Simulation summary

formula	space group	functional	remark	ΔE$_f$ [eV/atom]
monoclinic Cu$_2$Ga$_2$Se$_5$Zn	Cm	r²SCAN+SOC	doubtful: it includes the strain energy of another functional's geometry	-0.61